Calculated properties

| Compound | Space group | System | Method | Remark | Result |
|---|---|---|---|---|---|
| NaZnAsO4 | P63 | - | HSE06 hybrid DFT | - | theoretical least direct gap 4.98 eV; theoretical band gap with spin-orbit coupling 4.98 eV; density 3.82 g/cm³; energy above competing phases -43 meV/atom |
| MnCo2B2 | P-3m1 | - | r2SCAN meta-GGA | - | volume 9.6 Å³ per atom |
| Mg2TaO4 | I4_1/amd | - | r2SCAN meta-GGA | the magnetic order is undecided | largest atomic moment 0.28 μB; magnetisation 0.00 T |
| Mo2MnIr9 | R-3m | (02-21) surface | r2SCAN+rVV10 | - | work function 5.18 eV |
| Nb3Mn5Al2 | I4/m | - | r2SCAN meta-GGA | - | largest atomic moment 3.18 μB; magnetisation 0.86 T; size of the spin polarisation at Fermi level 2 %; lead of parallel spins over the best other order 100 meV per magnetic atom |
| MnFeSe2I | R3m | - | r2SCAN+rVV10 | - | net magnetic moment 0.00 μB per atom |
| Y2Fe3CoGe4 | P-4m2 | (001) surface | r2SCAN meta-GGA | - | surface energy 1.57 J/m² |
| Nb2Fe | I4/mmm | - | DFT (PBEsol) | - | density 8.77 g/cm³; energy above competing phases 109 meV/atom; states at Fermi level 0.80 per eV per atom |
| Ti4MnIn2Ga | Pmmm | (010) facet | r2SCAN meta-GGA | - | surface energy 1.63 J/m² |
| Mn2Rh2S5 | P6_3/mmc | - | r2SCAN+rVV10 | - | volume 16.7 Å³ per atom |
| NiNbF8 | P2_12_12 | - | r2SCAN+U+rVV10 | - | formation energy -2.71 eV per atom |
| BaVC | P4mm | - | r2SCAN meta-GGA | the magnetic order is undecided | net magnetic moment 0.04 μB per atom |
| LaY2P3 | P6_3/mmc | - | r2SCAN+rVV10 | - | volume 24.2 Å³ per atom |
| BaLa5Ir3 | C2/m | - | r2SCAN meta-GGA | - | density 7.27 g/cm³; cohesive energy 5.41 eV/atom |
| Ca3Co3Fe2O12 | Ia-3d | - | r2SCAN+U | - | largest atomic moment 3.51 μB; magnetisation 0.95 T |
| Nd2Zr3N3 | P4/nmm | - | r2SCAN meta-GGA | - | volume 17.1 Å³ per atom |